DFT results

K2Pb2Ge2O7 (space group P-3, trigonal) by r²SCAN -> calculated SOC-corrected minimum direct gap 3.66 eV
magnesium orthovanadate (space group R-3m, rhombohedral) by r²SCAN -> average second-order on-site IFC of Mg atoms 157 N/m, average second-order on-site IFC of V atoms 781 N/m, average second-order on-site IFC of O atoms 253 N/m
CdZnO2 (space group Pna21, orthorhombic), positive charge carriers (holes) by HSE06 with spin–orbit coupling -> maximum PF/τ at 300 K 12 ×10¹⁰ W/(m K² s), maximum PF/τ at 600 K 36 ×10¹⁰ W/(m K² s), maximum PF/τ at 900 K 55 ×10¹⁰ W/(m K² s)
Ag2HgSnTeS3 (space group Cm, monoclinic), electrons as charge carriers by r2SCAN with spin–orbit coupling (remark: The undoped crystal's own electrons and holes change the coefficient by 10 μV/K or more up to 10¹⁸ per cm³ at 300 K, up to 10¹⁹ at 600 K and up to 10¹⁹ at 900 K, and the second set's often at heavier doping and lower temperature too. Those values hang on the gap, and on giving electrons and holes the same relaxation time. r2SCAN usually makes a gap too narrow. HSE06 gives these bands a gap of 0.66 eV) -> thermoelectric power (TEP) at 900 K with doping of 1e+18 per cubic centimetre -65 μV K⁻¹, thermoelectric power (TEP) at 900 K with doping of 1e+19 per cubic centimetre -90 μV K⁻¹, thermoelectric power (TEP) at 900 K with doping of 1e+20 per cubic centimetre -85 μV K⁻¹